Computed values

| formula | symmetry | case | functional | remark | result |
|---|---|---|---|---|---|
| A15 AuTa₃ | Pm3̄n | W on the Ta site (W_Ta), site fraction 1/24 | r2SCAN | - | substitution energy 0.5 eV |
| ordered Ge₀.₁₂₅Si₀.₈₇₅ | P4̄m2 | neutral Ge monovacancy (V_Ge), periodic cell with 64 atoms | HSE06 | doubtful | net spin moment of the cell 0.000 μB |